Simulation summary

Task: estimate the r²SCAN result for a (111) slab of ErOF [P2₁/c].
Answer: surface formation energy 1.0 J/m²

Task: estimate the r²SCAN+U result for V_Ni⁰ in MgNi₂O₃ [Immm] (Ni-rich).
Answer: E_form 3.9 eV